HfMn3Zn8 (P3m1) was studied in MS1, where its density of states within about 0.4 eV of the Fermi level equals 0.526 states/eV per atom, its spin polarisation near the Fermi level equals -44.63 % and its largest spin moment on one atom equals 4.056 μB.
Ge5Se7 (C2/m, #12) was studied in r2SCAN (remark: doubtful), where its density of states within about 0.4 eV of the Fermi level equals 0.247 states/eV per atom.